First-principles data

Formula & System & Theory & Remark & Result \\
\hline
disordered RuO2 layer on Ru(0001), with 3.8 OH per nm² (a model of ruthenium's native oxide) & reaction [C4H9S]* + Ru(EtCp)2 → EtCp* + [C4H9S]Ru(EtCp) (Ru(EtCp)2 = bis(ethylcyclopentadienyl)ruthenium) at a full inhibitor layer of butanethiol (bound by BuSH + OH* → C4H9S* + H2O; 3.8 per nm²), less one molecule per cell,, 1.57 nm² cell & rev-vdW-DF2//r2SCAN+rVV10 & not checked against measurements; from a constrained structure, not a true saddle; its electronic state is in doubt; one patch of a glass that a learned potential made; the reference layer relaxed to a lower form & transition-state energy referenced to the reactants at infinite separation 2.11 eV; activation barrier from the adsorbed state 2.93 eV \\
bare Mo(110) & reaction [C6H13S]* + MoCl5 → Cl* + [C6H13S]MoCl4* at a full inhibitor layer of hexanethiol (bound by HexSH → C6H13S* + ½ H2; 5.9 per nm²), 1.54 nm² cell & rev-vdW-DF2//r2SCAN+rVV10 & not checked against measurements; the top may be a constrained point on the way into the layer & transition-state energy referenced to the reactants at infinite separation 1.58 eV \\
bare (110) face of tungsten & reaction Hf(NMe2)4 → C8H23HfN4* + H* (by C-H scission; Hf(NMe2)4 = tetrakis(dimethylamido)hafnium) at a full inhibitor layer of acetone (bound by acetone → C3H5O* + ½ H2; 4.7 per nm²), less one molecule per cell,, 1.48 nm² supercell & optB88-vdW//r2SCAN+rVV10 & not checked against measurements & transition-state energy referenced to the reactants at infinite separation -0.23 eV; activation barrier from the adsorbed state 0.87 eV; inhibitor-induced shift in transition-state energy (inhibited minus uninhibited surface, each at its best site) 2.69 eV; ΔE$_{r}$ for forming the adsorbed products from the non-interacting reactants -0.79 eV \\
bare Ru(0001) & reaction Ru(tmm)(CO)3 → C7H5O3Ru* + H* (by C-H scission; Ru(tmm)(CO)3 = tricarbonyl(trimethylenemethane)ruthenium) at a full inhibitor layer of butylsilane (bound by SiH3(nBu) → SiC4H10* + H2; 6.3 per nm²), less one molecule per cell,, 1.57 nm² cell & r2SCAN+rVV10 & not checked against measurements; from a constrained structure, not a true saddle; the inhibitors move aside, over an unknown barrier; the reference layer relaxed to a lower form & transition-state energy referenced to the reactants at infinite separation 4.23 eV; activation barrier from the adsorbed state 4.64 eV; inhibitor-induced shift in transition-state energy (inhibited minus uninhibited surface, each at its best site) 7.86 eV \\
amorphous HfO$_{2}$ with 6.7 OH/nm² & reaction O-[C6H15Si]* + Hf(NMe2)4 → O-Hf(NMe2)3* + [C6H15Si]NMe2 (Hf(NMe2)4 = tetrakis(dimethylamido)hafnium) at a full inhibitor layer of butyl(dimethylamino)dimethylsilane (bound by SiMe2(nBu)(NMe2) + H* → SiC6H15* + C2H7N; 2.5 per nm²), less one molecule per cell,, 1.19 nm² supercell & r2SCAN+rVV10 & not checked against measurements; from a constrained structure, not a true saddle; one patch of a glass that a learned potential made & transition-state energy referenced to the reactants at infinite separation 1.12 eV; activation barrier from the adsorbed state 1.81 eV \\
OH-terminated wz-CoO(0001), 5.7 bridge-bonded OH per nm², a model for cobalt's native oxide & reaction O-[C6H11]* + HfCl4 → O-HfCl3* + [C6H11]Cl at a full inhibitor layer of 3-hexyne (bound by hexyne + H* → C6H11*; 2.8 per nm²), 1.40 nm² supercell & rev-vdW-DF2//r2SCAN+rVV10 & not checked against measurements; from a constrained structure, not a true saddle; this method nearly closes the oxide's gap & transition-state energy referenced to the reactants at infinite separation 2.60 eV; activation barrier from the adsorbed state 2.91 eV \\
a-Si$_{3}$N$_{4}$ with 4.3 NH$_{2}$/nm² and 4.3 NH/nm² & reaction N-H* + MoCp2H2 → N-MoH(C5H5)2* + H2 (MoCp2H2 = bis(cyclopentadienyl)dihydridomolybdenum) at a full inhibitor layer of acetic acid (bound by AcOH + NH2* → C2H3O2* + NH3; 4.3 per nm²), less one molecule per cell,, 1.16 nm² supercell & r2SCAN+rVV10 & not checked against measurements; a structure isn't fully relaxed; from a constrained structure, not a true saddle; its edge-sharing tetrahedra may be unusually reactive; one patch of a glass that a learned potential made; the slab has a lower form & transition-state energy referenced to the reactants at infinite separation 2.52 eV; activation barrier from the adsorbed state 3.39 eV; inhibitor-induced shift in transition-state energy (inhibited minus uninhibited surface, each at its best site) 0.69 eV \\
amorphous SiO2 with 4.1 OH per nm² & reaction O-H* + HfCl4 → O-HfCl3* + HCl at a full inhibitor layer of (tert-butyl)(dimethylamino)dimethylsilane (bound by SiMe2(tBu)(NMe2) + H* → SiC6H15* + C2H7N; 2.1 per nm²), 1.45 nm² cell & optB88-vdW//r2SCAN+rVV10 & not checked against measurements; one patch of a glass that a learned potential made; the slab has a lower form & transition-state energy referenced to the reactants at infinite separation -0.07 eV; activation barrier from the adsorbed state 0.80 eV; inhibitor-induced shift in transition-state energy (inhibited minus uninhibited surface, each at its best site) 0.63 eV; ΔE$_{r}$ for forming the adsorbed products from the non-interacting reactants -0.28 eV; ΔE$_{rxn}$ (separated reactants → separated products) -0.08 eV \\
bare (111) face of copper & reaction Mn(iPr-amd)2 → Mn(iPr-amd)* + iPr-amd* (Mn(iPr-amd)2 = bis(N,N'-diisopropylacetamidinato)manganese), 1.48 nm² supercell & rev-vdW-DF2//r2SCAN+rVV10 & r2SCAN+rVV10 missed its lab check on barriers; from a constrained structure, not a true saddle & transition-state energy referenced to the reactants at infinite separation -1.66 eV \\
amorphous Al$_{2}$O$_{3}$ with 7.2 OH/nm² & reaction WF6 → WF5* + F* at a full inhibitor layer of (dimethylamino)trimethylsilane (bound by SiMe3(NMe2) + H* → SiC3H9* + C2H7N; 2.7 per nm²), 1.11 nm² supercell & rev-vdW-DF2//r2SCAN+rVV10 & not checked against measurements; one patch of a glass that a learned potential made; the slab has a lower form & transition-state energy referenced to the reactants at infinite separation 1.12 eV; activation barrier from the adsorbed state 1.34 eV; inhibitor-induced shift in transition-state energy (inhibited minus uninhibited surface, each at its best site) 2.22 eV; ΔE$_{r}$ for forming the adsorbed products from the non-interacting reactants 0.94 eV \\
bare TiN(100) slab & reaction MoCl5 → MoCl4* + Cl* at a full inhibitor layer of octylphosphonic acid (bound by OctPO3H2 → PC8H18O3* + ½ H2; 5.0 per nm²), 1.78 nm² supercell & rev-vdW-DF2//r2SCAN+rVV10 & not checked against measurements; an unconfirmed saddle & transition-state energy referenced to the reactants at infinite separation 0.44 eV; inhibitor-induced shift in transition-state energy (inhibited minus uninhibited surface, each at its best site) 5.27 eV \\
4H-SiC(0001) surface with each outermost Si atom capped by a single H & reaction Si-H* + Hf(MeCp)2Me(OMe) → Si-Hf(MeCp)2(OMe)* + CH4 (Hf(MeCp)2Me(OMe) = methoxo(methyl)bis(methylcyclopentadienyl)hafnium), 0.98 nm² supercell & HSE06-D3(BJ)//r2SCAN+rVV10 with a ωB97M-V cluster correction & r2SCAN+rVV10 missed its lab check on barriers; a lower path may exist; on the hexagonally stacked one of this polytype's two terraces & transition-state energy referenced to the reactants at infinite separation 1.99 eV \\
OH-terminated a-WO$_{3}$ (4.1 OH/nm²) as a model for tungsten native oxide & reaction [C4H9O3P]H* + MoO2Cl2 → [C4H9O3P]MoO2Cl* + HCl at a full inhibitor layer of butylphosphonic acid (bound by BuPO3H2 + OH* → PC4H10O3* + H2O; 1.4 per nm²), 1.46 nm² supercell & rev-vdW-DF2//r2SCAN+rVV10 & not checked against measurements; one patch of a glass that a learned potential made & transition-state energy referenced to the reactants at infinite separation -0.04 eV; activation barrier from the adsorbed state 0.54 eV; ΔE$_{r}$ for forming the adsorbed products from the non-interacting reactants -0.28 eV; ΔE$_{rxn}$ (separated reactants → separated products) -0.01 eV \\